Simulation summary

Within HISS, Ta4W5 [P-3m1] is found to have a theoretical E_g of 0.0 eV.
SnH4 [I-43m] was studied in mTASK, where its theoretical E_g equals 9.1 eV.
Au3Al2GaSe6 [C2/m, monoclinic] was studied in r2SCAN, where its theoretical E_g equals 1.0 eV.
RbBr3 [P-1] was studied in GW (G0W0 from PBE), where its theoretical E_g equals 3.9 eV.
Within r2SCAN, Mg2HfZr7Zn2 [I4mm, tetragonal] (+1% uniaxial strain parallel to [001]) is found to have a theoretical E_g of 0.0 eV.
Within optB88-vdW, TaAlPt3 [Cmcm, orthorhombic] is found to have a theoretical E_g of 0.0 eV.
Cu2CdSnS2Se2 [Fmm2, orthorhombic] was studied in HSE06, where its theoretical E_g equals 0.9 eV.
CaYIrRh3 [R3m, rhombohedral] (sheared by +2.4% between the [0001] and [1-100] axes) was studied in HSEsol, where its theoretical E_g equals 0.0 eV.
B5N4P [Imm2, orthorhombic] was studied in HSE06, where its theoretical E_g equals 1.2 eV.
Within vdW-DF, rubidium orthovanadate [P-43m, cubic] is found to have a theoretical E_g of 2.2 eV.
Within LDA (VWN), TiVRu2Si4 [P4/mmm, tetragonal] (fixed TiVNi2Si4 cell) is found to have a theoretical E_g of 0.0 eV.
In the lab, unstrained CdO (Fm-3m) shows an optical gap of 2.5 eV. CdO [I4/m] (+2.4% uniaxial strain along [100]) was studied in PBEsol, where its theoretical E_g equals 0.2 eV.
Ba2AlTaO6 [Fm-3m] was studied in QSGW, where its theoretical E_g equals 6.3 eV.
Within DD-RSH-CAM, RbBeCl3 [Cmc2_1, orthorhombic] is found to have a theoretical E_g of 9.1 eV.
Within r²SCAN+D3(BJ), Fr4Na4Te3Se [I4mm] is found to have a theoretical E_g of 2.2 eV.
LuAlTa2O8 [Imm2, orthorhombic] was studied in HSE12, where its theoretical E_g equals 4.9 eV.